DFT results

[HSE12] Pd5Sn (C2/m), (110) surface, 10.8 Å film: calculated band gap = 0.00 eV